{"formula": "Li3Hf3Ta2Co5Ge5", "sg": "R3m", "xc": "HSE06", "theoretical min. direct gap [eV]": 1.72}
{"formula": "cubic Hg2Sc2O (111) surface", "sg": "Fd-3m", "xc": "PBEsol", "surface energy γ [J/m²]": 0.8}
{"formula": "orthorhombic TaHfSi", "sg": "Fmmm", "xc": "r2SCAN", "lowest intraband plasma frequency over all polarization directions [eV]": 3.16, "maximum plasma frequency over all directions [eV]": 5.21, "ħω_p,a [eV]": 3.30, "plasma frequency ωp along b [eV]": 3.16, "ωp (E ∥ c) [eV]": 5.21, "rms Fermi velocity [10⁵ m/s]": 4.57}
{"formula": "rhombohedral Ge2AsSe", "sg": "R-3m", "xc": "PBEsol", "modulus of rigidity (G) [GPa]": 28, "elastic modulus [GPa]": 74}
{"formula": "NaIn2S3", "sg": "Immm", "xc": "r2SCAN+rVV10", "bulk modulus K [GPa]": 64}
{"formula": "Sn2SbTe3", "sg": "P-3m1", "case": "(10-11) surface", "xc": "r2SCAN", "remark": "perhaps lowered by a distortion", "surface energy γ [J/m²]": 0.3}
{"formula": "tetragonal CdAsP", "sg": "P41212", "case": "temperature: 300", "xc": "Boltzmann equation in PET-MAD, on a structure that the potential relaxed and DFT didn't", "relative coherence contribution to the lattice thermal conductivity at 300 K (BTE, machine-learned potential) [%]": 2.00, "proportion of heat-carrying phonon scattering due to 4-phonon interactions at 300 K (Peierls-Boltzmann equation, machine-learning force field) [%]": 10.3, "Λ50 at 300 K (phonon BTE, MLIP) [nm]": 132.9, "lattice thermal conductivity κa at 300 K (Boltzmann transport, ML potential) [W m-1 K-1]": 4.69, "lattice thermal conductivity κb at 300 K from BTE calculations with an ML potential [W m-1 K-1]": 4.69, "lattice thermal conductivity κL in the c direction at 300 K from the phonon BTE with a machine learning interatomic potential [W m-1 K-1]": 3.92}
{"formula": "pyrite-type MgTe2", "sg": "Pa-3", "xc": "HSE06", "theoretical VBM–CBM gap [eV]": 1.8}
{"formula": "K4Mg2ZrTiSi4", "sg": "P-42m", "case": "(001) surface", "xc": "r2SCAN", "surface energy γ [J/m²]": 0.1}
{"formula": "tetragonal Zr3Ba4O10", "sg": "I4/mmm", "xc": "a fit to the RPA's screening (on r2SCAN's bands)", "inverse range of the dielectric screening [Å⁻¹]": 1.39}
{"formula": "orthorhombic In4Os2Sc5", "sg": "Pbam", "xc": "r2SCAN+rVV10", "theoretical VBM–CBM gap [eV]": 0.0}
{"formula": "tetragonal NiSmB3C", "sg": "I-42m", "xc": "r2SCAN", "modulus of rigidity (G) [GPa]": 145, "elastic modulus [GPa]": 352}
{"formula": "orthorhombic IrSiP", "sg": "Pmn21", "xc": "r2SCAN", "volume [Å³/atom]": 15}
{"formula": "CsFeAlH6", "sg": "C2/m", "case": "no spin", "xc": "r2SCAN+rVV10", "volume [Å³/atom]": 14}
{"formula": "monoclinic Ti2CuO5", "sg": "C2/c", "xc": "r2SCAN+U", "remark": "without scattering by spins", "lattice thermal conductivity along the a axis at 300 K from the Boltzmann transport equation with r2SCAN+U [W m-1 K-1]": 5.07, "r2SCAN+U phonon thermal conductivity in the b direction at 300 K from the Boltzmann transport equation [W m-1 K-1]": 4.85, "κph ∥ c (300 K, BTE, r2SCAN with Hubbard U) [W m-1 K-1]": 6.71, "largest eigenvalue of κ_lat (r2SCAN+U, phonon BTE, T = 300 K) [W m-1 K-1]": 6.72, "average lattice thermal conductivity of the isotopically pure crystal at 300 K (BTE, r2SCAN+U) [W m-1 K-1]": 5.46}
{"formula": "Ti4SnV2O15", "sg": "C2/c", "xc": "r2SCAN+U with the gap of HSE06, with independent particles", "imaginary refractive index k of the film at 248 nm": 1.44, "optical constant n of the film at a wavelength of 248 nm": 2.91}